Calculated properties

We ran r2SCAN+rVV10 on amorphous Si₂₉Te₃₁Se₄₀ (at.%) (remark: a learned potential made the glass) and found that its electronic dielectric constant is 5.88 and its relative permittivity εr (static) is 7.72. We ran r2SCAN+rVV10 on amorphous Sb₄₈Se₅₂ (at.%) (remark: a learned potential made the glass) and found that its electronic dielectric constant is 13.0 and its relative permittivity εr (static) is 34.4. We ran r2SCAN+rVV10 on amorphous Si78B22 oxynitride with 16% N (remark: a learned potential made the glass) and found that its electronic dielectric constant is 2.45 and its relative permittivity εr (static) is 4.49. We ran r2SCAN+rVV10 on amorphous HfO₂–SiO₂–Al₂O₃ (60.8 mol% HfO₂, 28.7 mol% SiO₂, 10.5 mol% Al₂O₃) (remark: a learned potential made the glass) and found that its electronic dielectric constant is 3.44 and its relative permittivity εr (static) is 11.7. When amorphous Ge₂₆Te₄₉S₂₅ (at.%) is calculated with r2SCAN+rVV10 (remark: a learned potential made the glass), the electronic dielectric constant is 11.2 and the relative permittivity εr (static) is 18.5. When amorphous Zn74Si14W12 oxide is calculated with r2SCAN+rVV10 (remark: a learned potential made the glass), the electronic dielectric constant is 3.73 and the relative permittivity εr (static) is 12.8. We ran r2SCAN+rVV10 on amorphous As₂₆Sb₄₀Se₃₄ (at.%) (remark: a learned potential made the glass) and found that its electronic dielectric constant is 16.4 and its relative permittivity εr (static) is 35.1. When amorphous Na34Si34Al32 oxide is calculated with r2SCAN+rVV10 (remark: a learned potential made the glass), the electronic dielectric constant is 2.32 and the relative permittivity εr (static) is 6.46. When amorphous ZrO₂–Nb₂O₅ (87 mol% ZrO₂, 13 mol% Nb₂O₅) is calculated with r2SCAN+rVV10 (remark: a learned potential made the glass), the electronic dielectric constant is 4.76 and the relative permittivity εr (static) is 23.5. When amorphous Ge26Si5Se69 is calculated with r2SCAN+rVV10 (remark: a learned potential made the glass), the electronic dielectric constant is 5.97 and the relative permittivity εr (static) is 8.12. We ran r2SCAN+rVV10 on amorphous Ge₄₆As₁₁Se₃₁S₁₂ (at.%) (remark: a learned potential made the glass) and found that its electronic dielectric constant is 11.6 and its relative permittivity εr (static) is 20.5. When amorphous HfO₂–Sc₂O₃ (67.5 mol% HfO₂, 32.5 mol% Sc₂O₃) is calculated with r2SCAN+rVV10 (remark: a learned potential made the glass), the electronic dielectric constant is 4.39 and the relative permittivity εr (static) is 20.5. We ran r2SCAN+rVV10 on amorphous In₂O₃–HfO₂–ZrO₂ (48.1 mol% In₂O₃, 35.6 mol% HfO₂, 16.3 mol% ZrO₂) (remark: a learned potential made the glass) and found that its electronic dielectric constant is 4.43 and its relative permittivity εr (static) is 18.5. When amorphous Zn80W20 oxide is calculated with r2SCAN+rVV10 (remark: a learned potential made the glass), the electronic dielectric constant is 3.90 and the relative permittivity εr (static) is 15.8. When amorphous SnO₂–SiO₂–Al₂O₃ (60.2 mol% SnO₂, 32.3 mol% SiO₂, 7.5 mol% Al₂O₃) is calculated with r2SCAN+rVV10 (remark: a learned potential made the glass), the electronic dielectric constant is 3.33 and the relative permittivity εr (static) is 10.8. We ran r2SCAN+rVV10 on amorphous TiO₂–ZrO₂–La₂O₃ (54.9 mol% TiO₂, 35.2 mol% ZrO₂, 9.9 mol% La₂O₃) (remark: a learned potential made the glass) and found that its electronic dielectric constant is 4.99 and its relative permittivity εr (static) is 26.4. We ran r2SCAN+rVV10 on amorphous HfO₂–Al₂O₃–ZrO₂ (60 mol% HfO₂, 25 mol% Al₂O₃, 15 mol% ZrO₂) (remark: a learned potential made the glass) and found that its electronic dielectric constant is 3.91 and its relative permittivity εr (static) is 17.2. We ran r2SCAN+rVV10 on amorphous HfO₂–Sc₂O₃ (76.5 mol% HfO₂, 23.5 mol% Sc₂O₃) (remark: a learned potential made the glass) and found that its electronic dielectric constant is 4.41 and its relative permittivity εr (static) is 21.4. When amorphous Al₂O₃–SrO–SiO₂ (41.8 mol% Al₂O₃, 44 mol% SrO, 14.2 mol% SiO₂) is calculated with r2SCAN+rVV10 (remark: a learned potential made the glass), the electronic dielectric constant is 2.73 and the relative permittivity εr (static) is 9.20. We ran r2SCAN+rVV10 on amorphous Hf82Zr10La8 oxide (remark: a learned potential made the glass) and found that its electronic dielectric constant is 4.45 and its relative permittivity εr (static) is 22.0. When amorphous In₂O₃–SnO₂–ZnO–WO₃ (25 mol% In₂O₃, 28.7 mol% SnO₂, 28.7 mol% ZnO, 17.5 mol% WO₃) is calculated with r2SCAN+rVV10 (remark: a learned potential made the glass), the electronic dielectric constant is 4.18 and the relative permittivity εr (static) is 15.7. When amorphous H₃₄Si₆₆ (density 2.067 g/cm³) is calculated with r2SCAN+rVV10 (remark: a learned potential made the glass), the electronic dielectric constant is 11.7 and the relative permittivity εr (static) is 13.8. We ran r2SCAN+rVV10 on amorphous HfO₂–Ta₂O₅–MgO–Al₂O₃ (59 mol% HfO₂, 13.9 mol% Ta₂O₅, 20.5 mol% MgO, 6.6 mol% Al₂O₃) (remark: a learned potential made the glass) and found that its electronic dielectric constant is 4.06 and its relative permittivity εr (static) is 18.1. We ran r2SCAN+rVV10 on amorphous Al₂O₃–HfO₂–La₂O₃ (29 mol% Al₂O₃, 55.1 mol% HfO₂, 15.9 mol% La₂O₃) (remark: a learned potential made the glass) and found that its electronic dielectric constant is 3.77 and its relative permittivity εr (static) is 17.3. When amorphous Ta₂O₅–GeO₂–TiO₂ (37 mol% Ta₂O₅, 35.6 mol% GeO₂, 27.4 mol% TiO₂) is calculated with r2SCAN+rVV10 (remark: a learned potential made the glass), the electronic dielectric constant is 4.06 and the relative permittivity εr (static) is 17.8. We ran r2SCAN+rVV10 on amorphous TiO₂–SiO₂–HfO₂ (39 mol% TiO₂, 37 mol% SiO₂, 24 mol% HfO₂) (remark: a learned potential made the glass) and found that its electronic dielectric constant is 3.73 and its relative permittivity εr (static) is 13.1. We ran r2SCAN+rVV10 on amorphous Ge₂₈Si₂₃Se₄₉ (at.%) (remark: a learned potential made the glass) and found that its electronic dielectric constant is 8.22 and its relative permittivity εr (static) is 13.2. We ran r2SCAN+rVV10 on amorphous Ge₅As₁₁Se₈₄ (at.%) (remark: a learned potential made the glass) and found that its electronic dielectric constant is 7.79 and its relative permittivity εr (static) is 10.3. When amorphous Al₂O₃–ZnO–SiO₂ (39.9 mol% Al₂O₃, 51.7 mol% ZnO, 8.4 mol% SiO₂) is calculated with r2SCAN+rVV10 (remark: a learned potential made the glass), the electronic dielectric constant is 3.04 and the relative permittivity εr (static) is 9.36. We ran r2SCAN+rVV10 on amorphous B₄₆H₈N₄₆ (density 2.595 g/cm³) (remark: a learned potential made the glass) and found that its electronic dielectric constant is 4.52 and its relative permittivity εr (static) is 7.77. We ran r2SCAN+rVV10 on amorphous Ta₂O₅–Nb₂O₅ (53 mol% Ta₂O₅, 47 mol% Nb₂O₅) (remark: a learned potential made the glass; the cells have voids) and found that its electronic dielectric constant is 4.12 and its relative permittivity εr (static) is 19.7. When amorphous As32Ge18Se31S19 is calculated with r2SCAN+rVV10 (remark: a learned potential made the glass), the electronic dielectric constant is 7.59 and the relative permittivity εr (static) is 10.4.